a-InGaZnO4 (low density, 4.75 g/cc), O atom (bonded to 1 In, 1 Ga and 1 Zn at 1.87 to 2.20 Å), sample 7, generated by quenching, no defect introduced by r2SCAN with semicore states (remark: such values missed their lab check; a learned potential made the glass) → quadrupole coupling C_Q of ¹⁷O -2.92 MHz
α-cristobalite SiO2(101) with 4.9 single silanols per nm², reaction O-Hf(NEt2)3* → O-HfH(NEt2)2* + EtN=CHMe (β-hydride elimination; following O-H* + Hf(NEt2)4 → O-Hf(NEt2)3* + HNEt2; the grafted Hf is bonded to one O and one OH of the surface), 1.63 nm² cell by RPBE//r2SCAN+rVV10 (remark: not checked against measurements; other bonds change too) → reaction energy (to the adsorbed products, before desorption) 1.37 eV